rhombohedral intermetallic Co3Ni2 [R-3m]
functional: PBEsol
remark: without LO-TO splitting
highest zone-center phonon frequency: 299 cm⁻¹